DFT results

DFT (PBE) run on RuNiAl2 in P4/mmm, no. 123, ε_biax = -1.6% in the (001) plane (remark: without LO-TO splitting) finished: highest optical phonon frequency at Γ = 365 cm-1
DFT (PBE) run on LaTaSe4 in Cmc21, no. 36, under 1 GPa finished: cell volume per atom = 26.1 Å^3/atom
DFT (PBEsol) run on AuCuI2 in R3m, no. 160 (remark: without LO-TO splitting) finished: highest optical phonon frequency at Γ = 151 cm-1
r2SCAN+D3(BJ) run on CuSnO2 in P4mm finished: calculated Eg = 0.00 eV